First-principles data

## trigonal Hf2Ru5Ga2 (P-3m1)
r²SCAN results
remark: the magnetic order is undecided
site magnetic moment (max.): 1.74 μB
magnetisation μ0M: 0.16 T
unsigned degree of spin polarisation at EF: 3 %
min(E_non-FM) − EFM: 0.0 meV per magnetic atom

## cubic Ba2La2Bi3 (I213)
r²SCAN+rVV10 results
site magnetic moment (max.): 0.22 μB
magnetisation μ0M: 0.04 T
unsigned degree of spin polarisation at EF: 86 %
min(E_non-FM) − EFM: 12 meV per magnetic atom

## monoclinic MnFeO2 (C2/m)
r²SCAN+U results
site magnetic moment (max.): 4.24 μB
magnetisation μ0M: 0.00 T
min(E_non-FM) − EFM: -59 meV per magnetic atom

## monoclinic Mg17Ni18RhO36 (C2/m)
r²SCAN+U results
site magnetic moment (max.): 1.65 μB
magnetisation μ0M: 0.00 T
min(E_non-FM) − EFM: -119 meV per magnetic atom

## AlCr2VO6 (R3)
r²SCAN results
site magnetic moment (max.): 2.38 μB
magnetisation μ0M: 0.00 T
min(E_non-FM) − EFM: -39 meV per magnetic atom

## monoclinic CuMg11Ni12O24 (Cm)
r²SCAN+U results
site magnetic moment (max.): 1.69 μB
magnetisation μ0M: 0.00 T
min(E_non-FM) − EFM: -95 meV per magnetic atom

## orthorhombic MoO(OH) (Pnma)
r²SCAN+U results
site magnetic moment (max.): 1.73 μB
magnetisation μ0M: 0.00 T
min(E_non-FM) − EFM: -32 meV per magnetic atom

## Ti2FeCd2 (I4/mmm)
r²SCAN results
remark: the magnetic order is undecided
site magnetic moment (max.): 2.09 μB
magnetisation μ0M: 0.00 T
unsigned degree of spin polarisation at EF: 0.00 %
min(E_non-FM) − EFM: -1 meV per magnetic atom

## rhombohedral Na3CuF6 (R-3)
r²SCAN+U results
remark: the magnetic order is undecided
site magnetic moment (max.): 1.24 μB
magnetisation μ0M: 0.10 T
min(E_non-FM) − EFM: 0.0 meV per magnetic atom

## hexagonal Y2CoP (P63/mmc)
r²SCAN results
site magnetic moment (max.): 0.61 μB
magnetisation μ0M: 0.00 T
unsigned degree of spin polarisation at EF: 0.00 %
min(E_non-FM) − EFM: -24.6 meV per magnetic atom

## cubic Nb2Co3Rh3 (Im-3m)
r²SCAN results
remark: the magnetic order is undecided
site magnetic moment (max.): 1.45 μB
magnetisation μ0M: 0.35 T
unsigned degree of spin polarisation at EF: 52 %
min(E_non-FM) − EFM: 4 meV per magnetic atom

## triclinic LiSrCu7Mn3Ge4Se16 (P1)
r²SCAN results
remark: the magnetic order is undecided
site magnetic moment (max.): 4.30 μB
magnetisation μ0M: 0.00 T
min(E_non-FM) − EFM: -6 meV per magnetic atom